Computed values

crystal, space group, theory, result
ScAuGeO5, No. 2, r2SCAN, density 6.24 g/cm³; energy above competing phases 43 meV/atom; cohesive energy 5.10 eV/atom
Li4Cr3Nb2V3O16, Cm, r²SCAN+U, density 4.50 g/cm³; energy above competing phases 6 meV/atom
CoHf4C2, No. 63, r2SCAN, density 12.59 g/cm³; energy above competing phases 79 meV/atom; cohesive energy 7.19 eV/atom; states at Fermi level 0.35 per eV per atom
ErEuCe3N5, No. 2, r2SCAN, density 8.47 g/cm³; energy above competing phases 14 meV/atom; states at Fermi level 0.81 per eV per atom
Sr3C4Te, Immm, r2SCAN, density 3.85 g/cm³; energy above competing phases 48 meV/atom; cohesive energy 5.34 eV/atom
TeSeO, No. 4, r²SCAN+rVV10, density 4.94 g/cm³; energy above competing phases 53 meV/atom; cohesive energy 3.20 eV/atom
Cd5Mn2Fe8Ga6S28, I-42m, r2SCAN, density 3.75 g/cm³; energy above competing phases 41 meV/atom; cohesive energy 3.74 eV/atom
MoPdAg2, P4/nmm, r2SCAN, density 10.63 g/cm³; energy above competing phases 39 meV/atom; cohesive energy 3.89 eV/atom; states at Fermi level 0.37 per eV per atom